Calculated properties

YScAl2O6 (R32) by PBEsol (remark: doubtful: it includes the strain energy of another functional's geometry) -> mixing energy relative to YAlO3 and ScAlO3 in the R-3c structure 13.64 meV/atom